First-principles data

1. O substituting for Sn in free-standing monolayer SnO: r2SCAN+rVV10+SOC (remark: the same atoms are lower as another defect; such values missed their lab check) transition level ε(+/0) measured from the VBM -0.07 eV, donor ionization energy (+/0) 3.47 eV, (+1/0) charge transition level relative to the vacuum level -5.93 eV, acceptor ionization energy (0/-) 1.10 eV, transition level ε(0/-) measured down from the CBM 2.31 eV, (0/-1) charge transition level relative to the vacuum level -4.76 eV
2. c-boron arsenide, Mo in an interstitial position (Mo(i)): r2SCAN with HSE06 band edges (remark: a lower state may be missing; less sure for a partly filled d or f shell; a charge may not be stable) transition level ε(2+/+) measured from the VBM 0.08 eV, transition level ε(2+/+) measured down from the CBM 1.75 eV
3. β-silicon nitride, P in an interstitial position (P(i)): r2SCAN with HSE06 band edges (remark: a lower state may be missing; the host's gap may be too narrow) transition level ε(-/3-) measured from the VBM 4.27 eV, transition level ε(-/3-) measured down from the CBM 1.50 eV
4. Hf-site Re in free-standing 1T-HfSe2 single layer: r2SCAN+rVV10 (remark: such values missed their lab check) acceptor ionization energy (0/-) 0.87 eV, transition level ε(0/-) measured down from the CBM 0.08 eV, (0/-1) charge transition level relative to the vacuum level -5.03 eV, transition level ε(-/2-) measured from the VBM 1.25 eV, transition level ε(-/2-) measured down from the CBM -0.30 eV, (-1/-2) charge transition level relative to the vacuum level -4.64 eV
5. Mo-substitutional Mg in freestanding ML 2H-MoTe2: r2SCAN+rVV10+SOC (remark: such values missed their lab check) acceptor ionization energy (0/-) 0.37 eV, transition level ε(0/-) measured down from the CBM 0.66 eV, (0/-1) charge transition level relative to the vacuum level -4.57 eV, transition level ε(-/2-) measured from the VBM 1.25 eV, transition level ε(-/2-) measured down from the CBM -0.22 eV, (-1/-2) charge transition level relative to the vacuum level -3.69 eV
6. O on S's site beside O on S's site in the same plane in free-standing monolayer 2H-MoS2: dielectric-dependent range-separated hybrid r2SCAN (remark: depends on the cell's size; such values missed their lab check) transition level ε(+/0) measured from the VBM 0.11 eV, donor ionization energy (+/0) 2.64 eV, (+1/0) charge transition level relative to the vacuum level -6.55 eV
7. zinc-blende Si0.5Ge0.5 (space group F-43m, #216), P at the Ge position neighboring P at the Si position (P(Ge)–P(Si)), an ordered alloy, in its lowest form at each charge: DD-r2SCAN (remark: not checked against measurements) transition level ε(+/0) measured from the VBM 0.49 eV, pressure coefficient of the (+1/0) transition level relative to the valence band maximum 8 meV/GPa, d(E_C − E_T)/dp, +1/0 level -25 meV/GPa
8. monoclinic zirconium oxide (space group P2_1/c, #14), Cl in an interstitial position (Cl(i)): G0W0@r2SCAN + r2SCAN relaxation energies (remark: a lower state may be missing; an unsure finite-size correction; the host's gap may be too narrow; not converged with the cell's size; not checked against measurements) transition level ε(3+/+) measured from the VBM 1.27 eV
9. B-Nb2O5 (space group C2/c), P on Nb's site: HSE06 hybrid DFT (remark: the host's gap is unsure) transition level ε(2+/0) measured from the VBM 1.63 eV, transition level ε(2+/0) measured down from the CBM 2.54 eV
10. Mg substituting for In in free-standing monolayer InSe: HSE06 hybrid DFT (remark: such values missed their lab check) transition level ε(+/0) measured from the VBM 0.71 eV, donor ionization energy (+/0) 1.56 eV, (+1/0) charge transition level relative to the vacuum level -5.73 eV, acceptor ionization energy (0/-) 1.11 eV, transition level ε(0/-) measured down from the CBM 1.16 eV, (0/-1) charge transition level relative to the vacuum level -5.33 eV
11. diamond cubic silicon (space group Fd-3m, #227), Cl in an interstitial position (Cl(i)): r2SCAN with HSE06 band edges + a hydrogenic model with r2SCAN's band mass (remark: a lower state may be missing) transition level ε(+/0) measured from the VBM 1.11 eV, donor ionization energy (+/0) 0.03 eV
12. zinc-blende AlAs (space group F-43m), vacancy of Al, in its lowest form at each charge: HSE06 hybrid DFT (remark: the spin is unsure; not checked against measurements) acceptor ionization energy (0/-) 0.74 eV, pressure coefficient of the (0/-1) transition level relative to the valence band maximum -14 meV/GPa, d(E_C − E_T)/dp, 0/-1 level -8 meV/GPa
13. monoclinic HfO2 (space group P21/c), vacancy of O next to a vacancy of O, in its lowest form at each charge: HSE06 hybrid DFT (remark: the pair may not be bound; not checked against measurements) transition level ε(2+/+) measured from the VBM 3.63 eV, pressure coefficient of the (+2/+1) transition level relative to the valence band maximum -15 meV/GPa, d(E_C − E_T)/dp, +2/+1 level 15 meV/GPa
14. HfZrO4 (space group P-1), interstitial Li, an ordered alloy: HSE06 hybrid DFT (remark: a lower state may be missing; the carriers may be the host's own; the host's gap may be too narrow; this method missed its lab check) transition level ε(+/0) measured from the VBM 5.17 eV, donor ionization energy (+/0) 0.28 eV
15. Au adatom on free-standing monolayer 2H-WS2: HSE06 hybrid DFT (remark: such values missed their lab check) transition level ε(+/0) measured from the VBM 0.50 eV, donor ionization energy (+/0) 1.86 eV, (+1/0) charge transition level relative to the vacuum level -5.61 eV
16. alpha-quartz silicon dioxide, Fe in an interstitial position (Fe(i)), net spin 3 μB at charge +1 and 4 μB at charge 0, in a metastable form at charge 0: r2SCAN meta-GGA (remark: this method missed its lab check) transition level ε(+/0) measured from the VBM 5.64 eV, donor ionization energy (+/0) 0.97 eV